PBE predicts that As substituting for Sb in CoCuInSb (Pmn21) (12.5% As) has a unit-cell parameter a of 3.956 Å, a lattice constant b of 5.107 Å, a unit-cell parameter c of 7.093 Å, an average bond length at the dopant site (6 nearest neighbors) of 2.514 Å and a change in average atomic volume of -1.162 %.
HSE06+D3(BJ)-ATM gives the (11-20) surface of Ga2PAs (R3m) (9.7 Å film) an EA of 4.1 eV.
PBE+D3(BJ) gives a sheet of Cu₂WS₄ (copper tungsten sulfide) (P4̄2m, tetragonal) (1 layer) a formation energy per atom of -0.4 eV per atom.
CHGNet 0.3.0 (machine-learned potential) predicts that V₂ScCs₃O₈ (P3̄m1, trigonal) has a single-crystal elastic constant C44 of 10.83 GPa, a Poisson's ratio (Voigt–Reuss–Hill average) of 0.318, a longitudinal sound velocity vl (polycrystalline) of 3.783 km s⁻¹, a speed of sound (shear waves, polycrystal) of 1.956 km s⁻¹ and a ΘD (elastic) of 245.0 K.
PW91 predicts that the neutral Vac(Zn) defect in ordered Mg₀.₆Zn₀.₄O (R3̄m, rhombohedral) (40-atom cell, from the pure elements) (remark: doubtful: it includes the strain energy of another functional's geometry) has a defect formation energy of 5.0 eV.
PBE predicts that Sn substituting for Ga in MgCdGa4O8 (F-43m) (12.5% Sn) has a unit-cell parameter a of 8.728 Å, an average bond length at the dopant site (6 nearest neighbors) of 2.138 Å and a change in average atomic volume of 3.946 %.
PBEsol gives the (001) facet of lacunar spinel GaMo₄S₈ (F4̄3m, cubic) (9.7 Å film) a density of states within about 0.2 eV of the Fermi energy of 0.411 states/eV per atom, a DOS spin polarization near EF of -3.97 % and a largest local spin magnetic moment μ_spin of 0.086 Bohr magnetons.
r2SCAN predicts that the (112̄0) facet of ordered Ga₀.₅Al₀.₅Sb (R3m, rhombohedral) (8.8 Å film) (remark: doubtful: it includes the strain energy of another functional's geometry) has an E_surf of 0.6 J/m^2.
PBEsol predicts that As substituting for Ge (next to 3 Co and 6 Ti) in Ti3Co3Ge2Si (P-6) (16.7% As) has a unit-cell parameter a of 6.034 Å, a unit-cell parameter c of 3.718 Å, an average bond length at the dopant site (9 nearest neighbors) of 2.514 Å and a change in average atomic volume of -0.171 %.
PBE+D3(BJ) predicts that the (001) surface of In (Cmce) (12.6 Å film) has a work function φ of 3.9 eV. In experiments on In (tetragonal, In type, I4/mmm), the work function is 4.08 eV.
PBE gives a neutral O vacancy in spinel CdIn2O4 (Fd-3m) (28-atom cell, from the pure elements) a defect formation energy of 3.5 eV.
PBEsol gives the neutral Vac(Zn) defect in ZnCdGe₂O₆ (R3, rhombohedral) (40-atom cell, from the pure elements) a defect formation energy of 5.6 eV.